underdense amorphous InGaZnO4 of density 5.53 g/cm³, O atom (bonded to 2 In and 2 Zn; 2.81 Å from the defect) at an O vacancy holding one H (charge -1; as H on metal; the missing O was bonded to 1 Ga and 2 Zn; nearest metals Ga at 1.8 Å, Zn at 2.1 Å, Zn at 2.6 Å, In at 2.9 Å and Ga at 3.1 Å) | LAK on r2SCAN geometries (remark: such values missed their lab check; a learned potential made the glass; the structure isn't a minimum in HSE06; it may ionize in a larger cell; metals trap two of the electrons, and in HSE06 such forms are almost never as stable as charge +1; includes a lasting rearrangement of the glass) | oxygen-17 quadrupolar coupling C_Q -1.80 MHz
SiCl(CH3)2(a) → SiClCH3(a) + CH3(a) on the ruthenium (0001) surface | RPBE//rev-vdW-DF2 (remark: not checked against measurements) | reaction energy relative to isolated adsorbed species, without coadsorbate interactions -0.23 eV
zincblende GaN with 6.25% Ge and 2.08% charge-compensating vacancies on the cation sublattice, stress-free, one quasi-random Ga44Ge3N48 cell | r2SCAN+rVV10 (remark: not checked against measurements) | lattice parameter a 4.485 angstrom
(101)-oriented alpha-cristobalite SiO2 with 4.9 Q3 Si-OH surface sites per nm², band of the antisymmetric C-H stretch of CH3 bonded to Si (4 modes per cell) at the reacting site after the step O-H* + SiMe2(NMe2)2 → O-SiMe2(NMe2)* + HNMe2, 1.6 nm² cell | rev-vdW-DF2 (remark: such values missed their lab check in r2SCAN+rVV10; the product may have lower forms) | intensity-weighted band centre (harmonic) 3016 cm^-1
In-Zn-O in the amorphous phase (In:Zn at. ratio 1:1), In atom (neighbours O at 2.03, 2.12, 2.12, 2.35, 2.38 and 2.54 Å; nearest metal Zn at 3.15 Å; 4.85 Å from the defect) at an O vacancy (charge +1; the missing O was bonded to 4 In; nearest metals In at 1.9 Å, In at 2.2 Å, In at 2.7 Å, In at 2.7 Å and Zn at 3.1 Å) | HSE06 on r2SCAN geometries (remark: not checked against measurements; a learned potential made the glass; it may ionize in a larger cell; this method's Ga and In couplings were 30 to 70% too small in two measured radicals; the isotropic part lacks core polarization; this form is never the stable one in HSE06) | ¹¹⁵In Fermi contact hyperfine coupling 71.9 MHz | principal ¹¹⁵In hyperfine coupling constant of least magnitude 71.0 MHz | ¹¹⁵In A-tensor principal value (middle by absolute value) 71.0 MHz | ¹¹⁵In A-tensor principal value (largest by absolute value) 73.6 MHz
reaction Rh(Cp)* → Rh(cyclo[CCHCHCHCH])* + H* on Rh(111) | rev-vdW-DF2 | C-H bond length in the transition state (breaking bond) 1.54 angstrom | imaginary frequency of the transition state (magnitude, rigid slab) 788 cm^-1 | net atomic Bader charges summed over the adsorbate in the transition state 0.14 e | ZPE correction to the forward barrier -0.19 eV
β-Si3N4(0001) surface with 6.0 OH groups and 6.0 NH groups per nm², etch step (*N)2SiF2 + HF(g) → (*N)SiF3 + *NH (HF breaking the Si-N back bond; once the site has reacted with 1 HF; the site also has a dative bond to *NH2), 1.50 nm² cell | HSE06-D3(BJ)//r2SCAN+rVV10 (remark: one edge is a state of the slab's back; the surface is metastable, as it has a lower form) | computed initial thin-slab band gap including surface states 5.03 eV | position of the slab's highest filled level prior to reaction, with the vacuum level set to zero -7.04 eV | pre-reaction lowest unoccupied energy level of the slab with respect to vacuum -2.01 eV | computed energy gap E_g of the thin slab with its surface states after reaction, before product desorption 5.00 eV
MoOF4* dissociation to MoF4* + O* at the (321) surface of molybdenum | r2SCAN+rVV10//rev-vdW-DF2 (remark: the same calculation in rev-vdW-DF2 missed its lab check; it probably has a faster way to split; no saddle, as the path falls straight to the products) | ΔE_max of the proposed path vs. adsorbed reactant 0.12 eV | E_max(proposed path) − E(gas-phase reactant) -4.96 eV
Al3Li (space group Pm-3m), Vac_Li center | DFT-r2SCAN (remark: this method missed its lab check on diffusion in compounds; a lower path may exist) | diffusion barrier 1.34 eV | diffusion activation energy Q, E_f + E_m, stoichiometric composition at 300 °C 1.96 eV
amorphous Al2O3 with 7.2 OH per nm², MoCl5 adsorbed on a full inhibitor layer of 1,3-diisopropylimidazol-2-ylidene (bound by IiPr → IiPr*; 0.9 per nm²), 1.11 nm² cell | transition-state theory on optB88-vdW//r2SCAN+rVV10 (remark: not checked against measurements; one patch of a glass that a learned potential made; the slab has a lower form; with estimated vibrations) | Arrhenius desorption activation energy of the intact molecule at 400 °C 2.11 eV | log10(k_des/s⁻¹) for molecular desorption at 250 °C -0.9 | log10(k_des/s⁻¹) for molecular desorption at 400 °C 3.6 | log10(k_des/s⁻¹) for molecular desorption at 550 °C 6.5
otherwise Cl-saturated Si(001)(2×1), reaction SiH2I2(g) → SiH2I* + I* (dissociative adsorption) at the two atoms of one dimer (bare Si and bare Si), 2.36 nm² cell | HSE06-D3(BJ)//r2SCAN+rVV10 with a ωB97M-V cluster correction (remark: not checked against measurements) | energy of adsorption before reaction, with negative values for bound states -1.11 eV | energy change on going from the separated reactants to the product -2.67 eV
atomic O adsorbed on fluorinated monoclinic HfO2(-111), with 18.3 F per nm², coverage 0.76 per nm² | RPA@PBEsol//r2SCAN+rVV10 (remark: not checked against measurements; the surface is metastable, as it has a lower form; a bond of the surface opens) | E_slab+ads − E_slab − E_ads,free -1.30 eV
ion-pair production in the gas phase (e + Ru(CO)4(NH3) → NH3⁺ + Ru(CO)4⁻ + e) | r2SCAN-D4//ωB97X-D3(BJ) (remark: not checked against measurements) | thermodynamic energy threshold E_thr at 0 K 8.78 eV
gas-phase dissociative ionization e⁻ + SiMe3(OPh) → SiMe3⁺ + OPh + 2 e⁻ | ωB97M-V//ωB97X-D3(BJ) (remark: not checked against measurements) | thermodynamic energy threshold E_thr at 0 K 10.45 eV
gas-phase dissociative ionization e⁻ + nPrSH → CH3CH2CH2S + H⁺ + 2 e⁻, parent molecule: 1-propanethiol | PBE0-D3(BJ)//ωB97X-D3(BJ) (remark: not checked against measurements) | thermodynamic energy threshold E_thr at 0 K 17.18 eV
anion dissociation (SeOCl⁻ → SeCl⁻ + O, gas phase) | ωB97M-V//ωB97X-D3(BJ) (remark: not checked against measurements; a ground state's spin is unsure) | 0 K dissociation energy 3.57 eV